Simulation summary

Crystal; Case; Theory; Effective coordination number of N; Mean bond length of N [Å]
ZB AlN containing 4.17% strontium and 4.17% silicon (cation basis); zero stress, one Al44Sr2Si2N48 special quasirandom structure (SQS); r2SCAN+rVV10; 3.8; 1.889
NaCl-type GaN with 25% Ca and 12.5% Nb substitution on the cation sublattice; zero stress, one Ga30Ca12Nb6N48 special quasirandom structure (SQS); r2SCAN+rVV10; 3.9; 2.068
zinc blende AlN with Li on 4.17% of the cation sites and Hf on 8.33% of the cation sites; stress-free, one quasi-random Al42Hf4Li2N48 cell; r2SCAN+rVV10; 3.9; 1.908
(Mg, Zr) co-doped layered hexagonal GaN with 16.7% Mg and 16.7% Zr on the cation sites, layers held flat; εxx = εyy = -2% referred to the wurtzite phase's (0001) plane, one SQS realization, Ga32Mg8Zr8N48; r2SCAN+rVV10; 3.1; 1.877